the gas-phase dissociative electron attachment e⁻ + Ti(allyl)Cl3 → Ti(allyl)Cl2⁻ + Cl by PBE0-D3(BJ)//ωB97X-D3(BJ) (remark: not checked against measurements; a ground state's spin is unsure) → reaction threshold energy from thermochemistry at 0 K 2.09 eV
clean Si(001)-2×1, reaction Si2H6(g) → Si2H5* + H* (dissociative adsorption) at neighbouring atoms of two dimers in one row (bare Ge and bare Ge), 2.36 nm² cell by transition-state theory on HSE06-D3(BJ)//r2SCAN+rVV10 (remark: r2SCAN+rVV10 missed its lab check on barriers; a state with two lone dangling bonds may have a lower, spin-polarized form) → base-10 logarithm of the rate constant (s⁻¹) at 800 °C, with the adsorbed state as the initial state 9.2, base-10 logarithm of the rate constant (s⁻¹) at 1000 °C, with the adsorbed state as the initial state 9.6
a-Ga-Zn-O (cation ratio Ga:Zn = 2:1), Zn atom (bonded to 5 O at 1.91 to 2.49 Å), pristine, quenched model 2 by LAK on r2SCAN geometries (remark: such values missed their lab check; a learned potential made the glass) → ⁶⁷Zn C_Q -28.5 MHz
amorphous InGaZnO4, Zn atom (bonded to 5 O; 3.85 Å from the defect) at an O vacancy (charge 0; the missing O was bonded to 3 In and 1 Ga; nearest metals Ga at 1.4 Å, In at 1.9 Å, In at 2.2 Å, In at 2.6 Å and Ga at 3.4 Å) by HSE06 on r2SCAN geometries (remark: such values missed their lab check; a learned potential made the glass) → ⁶⁷Zn C_Q -7.0 MHz
α-Al₂O₃, point defect S_O by r2SCAN meta-GGA → d_min(S–O), q = +4 1.61 Å, magnitude of the S displacement from its lattice site for defect charge +4 1.26 Å, d_min(S–O), q = +2 1.74 Å, magnitude of the S displacement from its lattice site for defect charge +2 0.41 Å
hydrogen impurity at the (10-11)[1-210] symmetric tilt boundary in hexagonal close-packed ruthenium, area per solute atom of 0.66 nm² by r2SCAN meta-GGA (remark: not checked against measurements) → free surface segregation energy E_seg (bulk Ru interstitial reference, most stable site on either fracture surface, exothermic negative) -1.02 eV
Co(0001) with 4.8×10¹⁴ I/cm² on its terrace, etch step *CoI + *I → CoI2(g) (the Co is an adatom, and takes I from the terrace), 0.84 nm² surface cell by RPBE//r2SCAN+rVV10 (remark: not checked against measurements; another form of the site takes a further ligand with no barrier; other bonds change too; the open-shell product is less sure) → energy of reaction with the products at infinite separation 1.17 eV
MoSi₂ (I4/mmm, No. 139), unsupported (001) film with a thickness of 1.17 nm, made, 9 atomic planes, Si termination top and bottom, bulk-truncated d12(Si–Mo) = 1.29 Å, 300 K, I ∥ [110] by PBEsol on rescaled r2SCAN geometries (remark: not checked against measurements) → width-normalized ballistic conductance 3.92 G₀/nm, ballistic conductance normalised to cross-sectional area 0.260 ×10¹⁵ S/m², ballistic conductance per unit area normalised by its bulk value 2.14, CRTA conductivity divided by the bulk value at identical τ 1.87
chromium–zinc neutral-atom pair in isolation, lowest state found, referenced to the free atoms by scalar-relativistic r2SCAN (remark: not checked against measurements) → two-body interaction energy at 2 Å separation 1.014 eV, two-body interaction energy at 2.2 Å separation 0.080 eV, two-body interaction energy at 2.4 Å separation -0.303 eV
NH adsorbed on HfN(100) exposing both Hf and N atoms by r2SCAN+rVV10//rev-vdW-DF2 (remark: the same calculation in rev-vdW-DF2 missed its lab check; the program warned about an electronic state) → ΔE_form (ref. NH₃(g) and H₂(g)) -0.35 eV
the gas-phase reaction PF3 → PF2 + F by a collision-limit estimate on ωB97M(2)//PBE0-D3(BJ) (remark: not checked against measurements) → maximum possible log10 k∞ at 200 °C, k∞ in s⁻¹ -42.5, maximum possible log10 k∞ at 300 °C, k∞ in s⁻¹ -32.0, maximum possible log10 k∞ at 400 °C, k∞ in s⁻¹ -24.6
gaseous RuOCl2, name: dichlorooxoruthenium by r2SCAN-D4//ωB97X-D3(BJ) (remark: not checked against measurements) → VDE (anion) 2.88 eV
CI⁻ formation by electron attachment to gas-phase CClI with loss of a neutral chlorine atom by ωB97M-V//ωB97X-D3(BJ) (remark: not checked against measurements) → reaction threshold energy from thermochemistry at 0 K 1.70 eV
zinc-blende GaP, point defect V_Ga, charge -1, spin 1, about C3v symmetry, nucleus: Ga with 4 P at 2.36 to 2.37 Å, 4.58 Å from the atom with the most spin, mean of 6 alike by r2SCAN on HSE06 geometries (remark: the isotropic part lacks core polarization; in a test radical the isotropic part was over 25% off the all-electron value) → ⁶⁹Ga isotropic hyperfine coupling -4.83 MHz, b(⁶⁹Ga) (axial hf term, A∥ = a + 2b) -0.18 MHz
4H-SiC (P6₃mc, No. 186), point defect Ge_C, 4H, hex. C site, net charge +1, 1 unpaired spin, excl. free-carrier scattering, orientation avg. by HSE06 (partly with r2SCAN force constants) + T-matrix and Boltzmann transport (remark: the same calculation in r2SCAN missed its lab check on dopants that give free carriers; the defect's scattering is probably a little low; leaves out scattering by the defect's spin or reorientation; rough, as its electronic state depends on the k-points; the force constants are rough) → number density of defects degrading the 300 K lattice thermal conductivity by 10% 1.1e+18 per cm³, number density of defects degrading the 300 K lattice thermal conductivity by 50% 2.6e+19 per cm³
rock-salt MgO, point defect P_O, spin-polarized, total moment 1 μB at charge state 0 and 0 μB at charge state -1 by r2SCAN meta-GGA (remark: such values missed their lab check) → Franck–Condon energy EFC in final charge state 0, from the ground-state geometry of initial charge state -1 1.01 eV, electron–phonon coupling strength (Huang–Rhys factor) in charge state 0, from the geometry of charge state -1 15, ħω_eff, charge state q = 0, along the 0/-1 configuration coordinate 56 meV, Franck–Condon energy EFC in final charge state -1, from the ground-state geometry of initial charge state 0 1.06 eV, electron–phonon coupling strength (Huang–Rhys factor) in charge state -1, from the geometry of charge state 0 16, ħω_eff, charge state q = -1, along the 0/-1 configuration coordinate 58 meV